{"compound": "NiRb2As2", "space_group": "Cmcm", "method": "BEEF-vdW", "computed minimum direct band gap [eV]": 0.347}
{"compound": "BiAg6Mg", "space_group": "P-6m2", "method": "LDA", "near-Fermi-level density of states (DOS, window half-width ≈ 0.4 eV) [states/eV per atom]": 0.336}
{"compound": "BeP2 (beryllium diphosphide)", "space_group": "C2/c", "method": "HSE06", "a-axis lattice constant [Å]": 10.01, "length of lattice vector b [Å]": 10.01, "unit cell dimension c [Å]": 7.906}
{"compound": "CrP2 (chromium diphosphide)", "system": "(100)-cut slab, t ≈ 7 Å, outermost Cr atoms replaced with Mo", "method": "MS0", "workfunction [eV]": 4.51}
{"compound": "Ta2Ni3Al", "space_group": "P63/mmc", "system": "(10-10) surface, 4.2 Å film", "method": "r2SCAN", "near-Fermi-level density of states (DOS, window half-width ≈ 0.2 eV) [states/eV per atom]": 1.021}
{"compound": "ZnCuAgY3Mg3", "space_group": "P3", "system": "substitutional Al on the Zn site (Al(Zn)), 1 in every 6 substituted", "method": "r2SCAN", "a-axis lattice constant [Å]": 7.546, "unit cell dimension c [Å]": 4.122, "⟨dNN⟩ (dopant site, 9-fold coordination) [Å]": 3.040, "lattice volume change on a per-atom basis [%]": 0.292}
{"compound": "Hf4CaS8", "space_group": "R-3m", "system": "substitutional W on the Hf site (W(Hf)) (site 1 of 2), 1 in every 8 substituted", "method": "r2SCAN", "remark": "doubtful", "ΔE_sub [eV]": 3.83}
{"compound": "Zn2Si2PSbAs2", "space_group": "C2", "method": "PET-MAD-S 1.6+D3(BJ) (machine-learned potential)", "Voigt–Reuss–Hill shear modulus [GPa]": 43.22, "VRH Young's modulus [GPa]": 107.7, "max. Γ phonon freq. (computed cell) [cm-1]": 445.1, "mixing enthalpy with respect to C2 Zn2Si2PAs3 and C2 Zn2Si2PSb3 [meV atom⁻¹]": 13.33, "VRH Poisson's ratio": 0.246, "isotropic aggregate VP [km/s]": 5.248}
{"compound": "LaSeO3F", "space_group": "P21/m", "system": "(0 1 0) facet, 7.4 Å thin film", "method": "HSE12s", "remark": "doubtful: the cells may differ in a second way, such as a distortion that only some of them made, so their differences needn't come from the stated change", "computed minimum direct band gap [eV]": 6.102}
{"compound": "BiSn2Ba5", "space_group": "I4/mcm", "system": "neutral Sn vacancy (V(Sn)), 32 atoms per supercell", "method": "LDA", "near-Fermi-level density of states (DOS, window half-width ≈ 0.4 eV) [states/eV per atom]": 0.576}
{"compound": "Sr4HfO6", "space_group": "R-3c", "system": "neutral Hf vacancy, 44-atom cell", "method": "PBEsol", "total magnetic moment per cell [μB]": 4, "maximum atom-resolved spin moment [μB]": 0.382}
{"compound": "TaTiBa2O6", "space_group": "Fm-3m", "system": "neutral Ti vacancy (V(Ti)), 40 atoms per supercell", "method": "r2SCAN", "mean outward NN displacement Δr around the defect [Å]": 0.129, "maximum host-atom displacement Δr_max [Å]": 0.177}
{"compound": "InKTe2", "space_group": "I4/mcm", "system": "(1 0 0) facet, 17.1 Å thin film", "method": "MGGAC", "ionization potential [eV]": 6.02}
{"compound": "ZnPt2Ge2", "space_group": "P-3m1", "system": "(11-20) facet, 8.6 Å thin film", "method": "PBEsol", "near-Fermi-level density of states (DOS, window half-width ≈ 0.2 eV) [states/eV per atom]": 0.301}
{"compound": "Hg7CdS3Te5", "space_group": "P1", "method": "r2SCAN", "a-axis lattice constant [Å]": 4.484, "length of lattice vector b [Å]": 7.765, "unit cell dimension c [Å]": 15.43}
{"compound": "NiTiZr2", "space_group": "P4/mmm", "method": "PBEsol", "near-Fermi-level density of states (DOS, window half-width ≈ 0.4 eV) [states/eV per atom]": 1.054}
{"compound": "Bi2InCu2Se2O4", "space_group": "I4/mmm", "system": "substitutional W on the Bi site (W(Bi)), 1 in every 8 substituted", "method": "r2SCAN", "remark": "doubtful: it includes the strain energy of another functional's geometry", "ΔE_sub [eV]": -0.28}
{"compound": "ZnSiSbAs", "space_group": "I212121", "method": "LDA", "volume per atom [Å³/atom]": 24.0}
{"compound": "Bi2AcLi3", "space_group": "P-3m1", "system": "(11-20) facet, 7.1 Å thin film", "method": "r²SCAN+SOC", "remark": "doubtful: it includes the strain energy of another functional's geometry", "surface energy σ [J m⁻²]": 0.70}
{"compound": "Al8FeMn7", "space_group": "Fd-3m", "system": "well-separated dopants", "method": "SOGGA11", "remark": "doubtful: it includes the strain energy of another functional's geometry", "energy change ΔE on forming the pair from isolated defects [eV]": 0.161}
{"compound": "BaSb", "space_group": "P-62m", "system": "neutral Ba vacancy (V(Ba)) (site 2 of 2), 36 atoms per supercell", "method": "HISS", "remark": "doubtful", "total magnetic moment per cell [μB]": 2}
{"compound": "AuTiHfN", "space_group": "Cmcm", "system": "(0 0 1) facet, 6.4 Å thin film", "method": "PBEsol", "surface energy σ [J m⁻²]": 1.95}
{"compound": "CuAsF5", "space_group": "C2/c", "system": "2D form, 1 monolayer", "method": "r²SCAN+D4", "remark": "not the ground state", "formation energy per atom [eV atom⁻¹]": -1.97}
{"compound": "ZrNiAuAl", "space_group": "P-3m1", "system": "(10-10) surface, 14.7 Å film", "method": "HSE06", "near-Fermi-level density of states (DOS, window half-width ≈ 0.2 eV) [states/eV per atom]": 0.448}
{"compound": "Zn5Mg3S5Se3", "space_group": "P3m1", "method": "r2SCAN", "a-axis lattice constant [Å]": 3.957, "unit cell dimension c [Å]": 25.85}
{"compound": "InNiPdY", "system": "(110)-cut slab, film thickness ~9 Å", "method": "TASK", "near-Fermi-level density of states (DOS, window half-width ≈ 0.2 eV) [states/eV per atom]": 0.513}
{"compound": "ScGe3", "space_group": "Cmcm", "system": "(0 0 1) facet, 9.5 Å thin film", "method": "LDA", "workfunction [eV]": 4.32}
{"compound": "Pd7MgTe2", "space_group": "Fmmm", "system": "substitutional Br on the Te site (Br(Te)), 1 in every 6 substituted", "method": "r2SCAN", "near-Fermi-level density of states (DOS, window half-width ≈ 0.4 eV) [states/eV per atom]": 0.461}
{"compound": "Cu5Ru", "space_group": "C2/m", "system": "neutral interstitial C atom (C(i)), 30 atoms per supercell", "method": "r²SCAN+D3(BJ)", "near-Fermi-level density of states (DOS, window half-width ≈ 0.4 eV) [states/eV per atom]": 0.434}
{"compound": "B2 NiAl", "space_group": "Pm-3m", "system": "Nb substituting for Ni, 1 in 16", "method": "r2SCAN", "a-axis lattice constant [Å]": 2.894, "⟨dNN⟩ (dopant site, 8-fold coordination) [Å]": 2.609, "lattice volume change on a per-atom basis [%]": 3.268}
{"compound": "Ti3Se5", "space_group": "P-1", "system": "neutral Se vacancy (site 4 of 5), 32-atom cell, Ti-rich", "method": "PBEsol", "ΔEf [eV]": 1.43}
{"compound": "ceria (ceric oxide)", "method": "r2SCAN", "formation energy per atom [eV atom⁻¹]": -3.72, "observed": "formation enthalpy -1088.7 kJ/mol (cerianite, 298.15 K)"}